Simulation summary

a-InGaZnO4 (cooling rate 3 K/ps), Zn atom (with a share of the trapped electrons; neighbours O at 1.96, 2.21 and 2.31 Å; nearest metal Zn at 2.53 Å; 1.57 Å from the defect) at an O vacancy holding one H (charge -1; as H on metal; the missing O was bonded to 2 Ga and 2 Zn; nearest metals Zn at 1.3 Å, Zn at 1.6 Å, Ga at 2.3 Å, In at 2.8 Å and Ga at 3.2 Å) by r2SCAN meta-GGA (remark: such values missed their lab check; a learned potential made the glass; it may ionize in a larger cell; metals trap two of the electrons, and in HSE06 such forms are almost never as stable as charge +1) → ⁶⁷Zn NMR quadrupolar coupling parameter C_Q -29.3 MHz, quadrupole asymmetry parameter η 0.21